Task: estimate the DFT (r2SCAN) result for Ti2RuGa2 (P4/mbm).
Answer: absorption of a small sphere in water (400 to 700 nm) 11 μm²/μm³ and absorption of a small sphere in water (700 to 1350 nm) 3.4 μm²/μm³

Task: estimate the r2SCAN+rVV10 result for GaTe4Zn2 (No. 121).
Answer: absorption of a small sphere in water (400 to 700 nm) 5.1 μm²/μm³ and absorption of a small sphere in water (700 to 1350 nm) 16 μm²/μm³

Task: estimate the DFT (r2SCAN) result for BPt6 (No. 70).
Answer: absorption of a small sphere in water (400 to 700 nm) 19 μm²/μm³ and absorption of a small sphere in water (700 to 1350 nm) 3.2 μm²/μm³

Q: What does DFT (r2SCAN) give for GaLaMgPt2 (No. 119)?
A: The absorption of a small sphere in water (400 to 700 nm) is 22 μm²/μm³ and the absorption of a small sphere in water (700 to 1350 nm) is 4.9 μm²/μm³.

Task: estimate the DFT (r2SCAN) result for Sc2Pd2In (Immm).
Answer: absorption of a small sphere in water (400 to 700 nm) 18 μm²/μm³ and absorption of a small sphere in water (700 to 1350 nm) 7.2 μm²/μm³

Q: What does DFT (r2SCAN) give for C2In2NbTa3 (No. 156)?
A: The absorption of a small sphere in water (400 to 700 nm) is 11 μm²/μm³ and the absorption of a small sphere in water (700 to 1350 nm) is 6.1 μm²/μm³.

Q: What does DFT (r2SCAN) give for Hf2Rh3Zn (No. 164)?
A: The absorption of a small sphere in water (400 to 700 nm) is 13 μm²/μm³ and the absorption of a small sphere in water (700 to 1350 nm) is 6.9 μm²/μm³.

Q: What does DFT (r2SCAN) give for AlCo4Sc (No. 216)?
A: The absorption of a small sphere in water (400 to 700 nm) is 15 μm²/μm³ and the absorption of a small sphere in water (700 to 1350 nm) is 4.7 μm²/μm³.

Task: estimate the DFT (r2SCAN) result for B2ErOs (No. 62).
Answer: absorption of a small sphere in water (400 to 700 nm) 12 μm²/μm³ and absorption of a small sphere in water (700 to 1350 nm) 4.6 μm²/μm³

Q: What does DFT (r2SCAN) give for MoMnCo (Imma)?
A: The absorption of a small sphere in water (400 to 700 nm) is 8.1 μm²/μm³ and the absorption of a small sphere in water (700 to 1350 nm) is 2.8 μm²/μm³.

Q: What does DFT (r2SCAN) give for Zr6Os7Al16 (Fm-3m)?
A: The absorption of a small sphere in water (400 to 700 nm) is 20 μm²/μm³ and the absorption of a small sphere in water (700 to 1350 nm) is 5.9 μm²/μm³.

Task: estimate the DFT (r2SCAN) result for MgRh3Sn2 (No. 65).
Answer: absorption of a small sphere in water (400 to 700 nm) 18 μm²/μm³ and absorption of a small sphere in water (700 to 1350 nm) 6.6 μm²/μm³